Calculated properties

CHCCCH2CHCO adsorbed on Rh(211) was studied in rev-vdW-DF2, where its smallest bond length between C of the adsorbate and Rh of the surface equals 2.00 Å, its smallest bond length between O of the adsorbate and Rh of the surface equals 2.29 Å, its d_max(C-C) within the adsorbate equals 1.53 Å and its intra-adsorbate C–O bond length equals 1.24 Å.

SiC on the Al/Rh-terminated (110) surface of RhAl was studied in rev-vdW-DF2, where its smallest bond length between C of the adsorbate and Rh of the surface equals 1.98 Å, its smallest bond length between C of the adsorbate and Al of the surface equals 2.09 Å, its smallest bond length between Si of the adsorbate and Rh of the surface equals 2.43 Å, its smallest bond length between Si of the adsorbate and Al of the surface equals 2.74 Å and its intra-adsorbate C–Si bond length equals 1.79 Å.

Within rev-vdW-DF2, CH3NC(CH2)NCH2 adsorption on Si-terminated MnP-type RhSi(011), axes ordered b < a < c is found to have a smallest bond length between C of the adsorbate and Rh of the surface of 2.22 Å, a smallest bond length between N of the adsorbate and Si of the surface of 1.81 Å, a maximum C-N bond length within the adsorbate of 1.47 Å and a length of the C–C bond in the adsorbed state of 1.41 Å.